1. Sn2ZnCdTe4 (tin zinc cadmium telluride) in #156, superlattice, 2/2 stacking: r2SCAN+rVV10 D_calc 5.538 g/cm3, nearest-neighbor distance averaged over all atoms 2.770 angstrom, lattice parameter a 4.330 angstrom, unit cell dimension c 34.19 angstrom, mean Zn–neighbor distance (4 nearest neighbors) 2.637 angstrom, mean Cd–neighbor distance (4 nearest neighbors) 2.765 angstrom
2. CoAgPtNiAl4 in #25, superlattice, 2/2 stacking: r2SCAN meta-GGA calculated E_gap 0.00 eV
3. ordered Mg0.5Hg0.5S in #122: DFT (PBEsol) E_form -0.79 eV/atom
4. ScGaN2 in Pmc21: HSE06 hybrid DFT calculated E_gap 3.68 eV